When InGa2 [C2/m, monoclinic] is calculated with DFT-r2SCAN, the mean atomic volume is 20.7 Å^3/atom.
When YAlCO [P6_3mc, hexagonal] is calculated with GW (G₀W₀@HSE06), the calculated lowest direct band-gap energy E_dir is 3.507 eV.
When MoN2 [P6_3/mmc, hexagonal] (at p = 15 GPa) is calculated with DFT-PBEsol, the mean atomic volume is 8.9 Å^3/atom.
We ran DFT-HSE06 on MgAgCu [P4/nmm, tetragonal] and found that its calculated band gap is 0.00 eV.
When Sr3SbBr3 [Pm-3m, cubic] is calculated with DFT-r2SCAN, the theoretical density is 3.892 g/cm3, the average nearest-neighbour interatomic distance is 3.217 angstrom, the unit cell dimension a is 6.434 angstrom and the average of the 6 shortest interatomic distances from the Sb site is 3.217 angstrom.
We ran TPSS on V2Al [I4/mmm, tetragonal] and found that its electronic density of states near the Fermi level (within about 0.2 eV) is 0.915 states/eV per atom and its average v_F is 2.770 10⁵ m/s.
When Sc3Si5 [P-62m, hexagonal] is calculated with MS0, the electronic density of states near the Fermi level (within about 0.2 eV) is 0.356 states/eV per atom.
When TaTiMo10 [P-1, triclinic] is calculated with HSE12s, the mean atomic volume is 15.5 Å^3/atom.
We ran r2SCAN-L on TiTaMo4 [Cmmm] and found that its heat of formation is -0.17 eV atom⁻¹.
When YN2 [C2/c, monoclinic] (in the LaN2 lattice) is calculated with DFT-PBEsol, the electronic density of states near the Fermi level (within about 0.2 eV) is 0.463 states/eV per atom, the Drude plasma energy ħω_p averaged over directions is 4.490 eV and the direction-averaged resistivity scaling figure of merit (ρ_0λ) is 12.39 10⁻¹⁶ Ω m².
We ran DFT-r2SCAN on BaAu2Sn2 [I4/mmm, tetragonal] ([110], [001] shear strain component = +1.5%) (remark: without LO-TO splitting) and found that its maximum zone-center phonon frequency (no LO-TO splitting) is 136 1/cm.
We ran MS1 on Sr2TeI2 [P-3m1, trigonal] and found that its direction-averaged hole mass m_h (harmonic mean) is 0.777 m₀.
When Ti3Ru [Pm-3n, cubic] is calculated with DFT-r2SCAN, the theoretical density is 6.487 g/cm3, the average nearest-neighbour interatomic distance is 2.576 angstrom, the unit cell dimension a is 5.003 angstrom and the average of the 14 shortest interatomic distances from the Ti site is 2.907 angstrom.
When Hf3S4Te2 [P-3m1, trigonal] is calculated with rVV10, the elastic constant C33 is 41.26 GPa, the elastic constant C44 is 9.64 GPa and the isotropic Poisson ratio (VRH) is 0.247.
We ran r2SCAN+SOC on BaZnGa2Al [I-4m2, tetragonal] (uniaxial [001] strain of -1%) and found that its electronic density of states near the Fermi level (within about 0.2 eV) is 0.331 states/eV per atom, its strain energy E_s is 0.423 meV/atom and its uniaxial stress (+ tensile, − compressive) is -0.700 GPa.
We ran PET-OMAD-S (machine-learned potential) on Zn2HgAsI3 [Pm, monoclinic] ((010) biaxial strain, ε = +1.6%) (remark: without LO-TO splitting) and found that its maximum zone-center phonon frequency (no LO-TO splitting) is 251 1/cm.